First-principles data

Crystal, Case, Method, Remark, "Binding energy of occupied level 2 (counted from the highest, with levels of like energy grouped) [eV]", "Binding energy of occupied level 3 (counted from the highest, with levels of like energy grouped) [eV]", "Binding energy of occupied level 4 (counted from the highest, with levels of like energy grouped) [eV]", "Binding energy of occupied level 5 (counted from the highest, with levels of like energy grouped) [eV]", "Binding energy of occupied level 6 (counted from the highest, with levels of like energy grouped) [eV]", "Binding energy of occupied level 7 (counted from the highest, with levels of like energy grouped) [eV]"
gaseous Sn(SMe)4, name: tetrakis(methanethiolato)tin, G0W0@ωB97X-D3(BJ)//ωB97X-D3(BJ), not checked against measurements, 10.2, 10.7, 12.3, 12.5, 13.3, 14.1
gaseous In(OH)3, name: trihydroxoindium, G0W0@ωB97X-D3(BJ)//ωB97X-D3(BJ), not checked against measurements, 11.8, 12.1, 13.2, 15.9, 16.8, 25.1
gaseous AlMe3(thf), name: trimethyl(tetrahydrofuran)aluminium, G0W0@ωB97X-D3(BJ)//ωB97X-D3(BJ), not checked against measurements, 11.3, 11.8, 12.7, 13.0, 13.1, 13.2
gaseous AlCl2(NSi2H6), name: dichloro(disilylamido)aluminium, G0W0@ωB97X-D3(BJ)//ωB97X-D3(BJ), not checked against measurements, 11.9, 12.3, 12.5, 12.8, 12.8, 13.4
gaseous TeMe2, name: dimethyltellurium, G0W0@ωB97X-D3(BJ)//ωB97X-D3(BJ), not checked against measurements, 10.4, 11.5, 14.4, 14.9, 18.0, 22.5
gaseous InH(NH2)2, name: diamidohydridoindium, G0W0@ωB97X-D3(BJ)//ωB97X-D3(BJ), not checked against measurements, 9.7, 11.3, 12.0, 14.8, 15.9, 23.8
gaseous InMe2(nPr), name: dimethyl(propyl)indium, G0W0@ωB97X-D3(BJ)//ωB97X-D3(BJ), not checked against measurements, 9.2, 12.0, 12.0, 12.5, 12.9, 13.5
gaseous InOBr, name: bromooxoindium, G0W0@ωB97X-D3(BJ)//ωB97X-D3(BJ), not checked against measurements, 11.2, 12.0, 14.2, 23.6, 25.1, 26.1
gaseous GaH3(OMe2), name: (dimethyl ether)trihydridogallium, G0W0@ωB97X-D3(BJ)//ωB97X-D3(BJ), not checked against measurements, 11.8, 13.2, 14.6, 14.7, 15.2, 17.4